Computed values

cesium silver promethium chloride CsAgPmCl$_{5}$ (space group C2/c, no. 15) by r2SCAN+rVV10 → m$_{h}$ at 4° to the (100) plane normal 1.8 m0, hole mass along the b-axis 2.8 m0, valence-band hole effective mass at an angle of 4° to c 4.1 m0
rubidium thallium beryllium bromide RbTlBeBr$_{4}$ (space group P2$_{1}$/m, no. 11) by r2SCAN+rVV10 → hole mass along the b-axis 1.5 m0, effective mass of holes in a direction inclined at 3° to [101] 1.9 m0, effective hole mass along a direction 20° from the a axis 6.1 m0